DFT results

Sc4AgZn2In [R-3m], Sn substituting for Zn, 1 in 8 | HSE06 | DOS near E_F (about ±0.4 eV): 0.530 states/eV per atom
Au4Zn3In [P4/mmm], neutral zinc monovacancy (VZn) (site 1 of 3), 32-atom cell | r2SCAN (remark: doubtful) | DOS near E_F (about ±0.4 eV): 0.267 states/eV per atom
YScIr [Pnma] | HISS | DOS near E_F (about ±0.4 eV): 0.573 states/eV per atom
fluorite-type purple gold, iridium at the aluminum position (IrAl), 1 in 16 | N12 | DOS near E_F (about ±0.4 eV): 0.353 states/eV per atom
Pd2AgZn [Fm-3m], Co substituting for Pd, 1 in 16 | r2SCAN+rVV10 (remark: doubtful: the run may have ended in a false, metastable or unconverged electronic or spin state) | DOS near E_F (about ±0.4 eV): 0.301 states/eV per atom | spin polarization near the Fermi level: -24.52 % | M_tot per cell: 1.214 Bohr magnetons | largest local spin magnetic moment μ_spin: 1.800 Bohr magnetons
TiNb5 [C2/m], hafnium at the titanium position (HfTi), 1 in 4 | HSEsol | DOS near E_F (about ±0.4 eV): 1.162 states/eV per atom
RhNi4CuAl6 [Amm2] | PBEsol | DOS near E_F (about ±0.4 eV): 0.390 states/eV per atom
Ca6Mg5Al [C2/m] | HISS | DOS near E_F (about ±0.4 eV): 0.557 states/eV per atom
La4GePTe2 [P2/m], neutral tellurium-on-phosphorus antisite (TeP), 32-atom cell | HSE06 | DOS near E_F (about ±0.4 eV): 0.291 states/eV per atom
nickel monosilicide [Pmmn], bismuth at the silicon position (BiSi), 1 in 16 | r2SCAN | DOS near E_F (about ±0.4 eV): 0.337 states/eV per atom
La3Cu4P4 [Immm], neutral oxygen in an interstitial position (O(i)), 33-atom cell | r2SCAN+D3(BJ)-ATM | DOS near E_F (about ±0.4 eV): 0.315 states/eV per atom
Co2AlSi2 [P-3m1] | SCAN+rVV10 | DOS near E_F (about ±0.4 eV): 0.322 states/eV per atom
Pd5S2 [P-1] | AM05 | DOS near E_F (about ±0.4 eV): 0.614 states/eV per atom
IrPd3Ni4Si8 [Cm], neutral palladium monovacancy (VPd) (next to 2 Ni, 2 Pd and 6 Si), 32-atom cell | r2SCAN+rVV10 | DOS near E_F (about ±0.4 eV): 0.282 states/eV per atom
TiPtSe3Te [P3m1], indium at the platinum position (InPt), 1 in 4 | LDA | DOS near E_F (about ±0.4 eV): 0.512 states/eV per atom
Ti4CuSi4 [C2/m], neutral Ti interstitial, 27-atom cell | mBEEF | DOS near E_F (about ±0.4 eV): 0.489 states/eV per atom
Sr3Cr2O8 [R-3m], neutral O vacancy (2-fold site), 26-atom cell | PBEsol (remark: doubtful: the cell isn't fully relaxed) | DOS near E_F (about ±0.4 eV): 0.435 states/eV per atom | spin polarization near the Fermi level: 85.26 % | M_tot per cell: 4 Bohr magnetons | largest local spin magnetic moment μ_spin: 0.842 Bohr magnetons
Fe5Si [P4/mmm], Ge substituting for Si, 1 in 4 | r2SCAN | DOS near E_F (about ±0.4 eV): 0.699 states/eV per atom | spin polarization near the Fermi level: -46.95 % | M_tot per cell: 45.47 Bohr magnetons | largest local spin magnetic moment μ_spin: 2.656 Bohr magnetons
Sr2Ga6Al7Si [P1], far pair | HSE06 | DOS near E_F (about ±0.4 eV): 0.231 states/eV per atom
MnCoPtZn [F-43m], neutral zinc monovacancy (VZn), 32-atom cell | r2SCAN | DOS near E_F (about ±0.4 eV): 0.660 states/eV per atom | spin polarization near the Fermi level: -40.72 % | M_tot per cell: 41.89 Bohr magnetons | largest local spin magnetic moment μ_spin: 3.865 Bohr magnetons
RuNi2Al3 [P-3m1] | r2SCAN+rVV10 | DOS near E_F (about ±0.4 eV): 0.486 states/eV per atom
Ca3Pd2As4 [C2/m] | mTASK (remark: doubtful) | DOS near E_F (about ±0.4 eV): 0.296 states/eV per atom
MnFeCo3Ni2Pd [P-1] | HSE06 | DOS near E_F (about ±0.4 eV): 0.233 states/eV per atom | spin polarization near the Fermi level: -15.33 % | largest local spin magnetic moment μ_spin: 3.906 Bohr magnetons
WC-type zirconium monotelluride, sulfur at the tellurium position (STe), 1 in 18 | rMS-RPBEl | DOS near E_F (about ±0.4 eV): 0.251 states/eV per atom